Simulation summary

Within rev-vdW-DF2, the band of the O-H stretch of OH bonded to two Al (one mode per cell) at the reacting site after the step O-H* + SiH3(NSi2H6) → O-SiH3* + disilazane on hydroxylated α-Al2O3(0001), with 15.3 bridging OH per nm² (1.4 nm² cell) (remark: not checked against measurements; the product may have lower forms) is found to have an infrared band strength per cell for out-of-plane polarisation of 50 km/mol.

LaPd (Cmcm, #63) ((111) single crystal, in-plane transport perpendicular to [1$\bar{1}$0], fully diffuse surface scattering (p = 0)) was studied in r2SCAN + a Boltzmann size-effect model (remark: not checked against measurements; its bulk resistivity comes from a calculation that missed its lab check), where its resistivity at 295 K for a film thickness of 5 nm equals 32.9 uOhm cm, its resistivity at 295 K for a film thickness of 10 nm equals 26.2 uOhm cm and its resistivity at 295 K for a film thickness of 20 nm equals 22.9 uOhm cm.

the gas-phase dissociation SnF4(NH3)⁺ (in loosely held pieces) → SnF3(NH3) + F⁺ was studied in ωB97M-V//ωB97X-D3(BJ) (remark: not checked against measurements), where its dissociation energy at 0 K equals 11.44 eV.

The etch step (*N)2(*NH)Si(CF3) + H2O(g) → (*N)2Si(CF3)(OH) + *NH2 (H2O breaking the Si-N back bond (to *NH)) on β-Si$_{3}$N$_{4}$(0001) terminated with 6.0 NH$_{2}$/nm² and 6.0 NH/nm² (1.50 nm² supercell) was studied in ωB97M-V//r2SCAN+rVV10 with a CCSD(T) cluster correction (remark: not checked against measurements), where its E$_{ads}$ before reaction (negative = bound) equals -0.45 eV and its energy change from the separated reactants to the product equals 1.92 eV.